First-principles data

Within PBEsol, an Y dopant on a Sr site in Sr4SbAs (P4/mmm) (1-in-16 replacement) is found to have an energy of substitution of 0.71 eV. Within LDA, Ga substituting for Cd (site 1 of 2) in MgCd3Te4 (Pmm2) (1 in 12) (remark: doubtful: it includes the strain energy of another functional's geometry) is found to have an energy of substitution of 0.52 eV. A Sc dopant on an As site in trisilver arsenate (Ag3AsO4) (P-43n) (1-in-4 replacement) was studied in r2SCAN, where its energy of substitution equals -2.37 eV. Within SevenNet-l3i5 (machine-learned potential), an O dopant on a N site in Sc3AlN2 (P6_3/mmc) (1-in-16 replacement) is found to have an energy of substitution of -2.23 eV. Within HSE06, a Pb dopant on a Ga site in CdGaNO (Pca2_1) (1-in-8 replacement) is found to have an energy of substitution of 3.85 eV. A Li dopant on a Zn site in NaZnP (P6_3/mmc) (1-in-8 replacement) was studied in SevenNet-0 (machine-learned potential), where its energy of substitution equals -0.01 eV. Within PBEsol, a Hf dopant on a La site (site 2 of 2) in La6P5S (C2/m) (1-in-18 replacement) (remark: doubtful) is found to have an energy of substitution of 1.27 eV. Within r2SCAN, Zn substituting for Co in LaRh2CoB (P2/m) (1 in 6) (remark: doubtful) is found to have an energy of substitution of 0.09 eV.